Computed values

Crystal  Symmetry  Case  Functional  Result
alpha-NbO₂  -  P = 6 GPa  AM05  theoretical lowest direct band-gap energy E_dir 0.438 eV
triclinic C₁₄H₁₄Cl₂N₂OCd  P1̄, no. 2  -  M06-2X  theoretical band gap E_g 5.29 eV
MgGeAl2In2Te8  Cm  -  hybrid DFT (HSE06)  theoretical band gap E_g 0.00 eV
orthorhombic InAl₂GaP₃Sb  Ima2, no. 46  -  PBE0  theoretical band gap E_g 1.95 eV